PET-MAD-S 1.6 (machine-learned potential) run on LuRhSn [P31m], Cu dopant on a Rh site (Cu_Rh) (next to 6 Lu and 3 Sn), 1 in 9 finished: substitution energy = 1.11 eV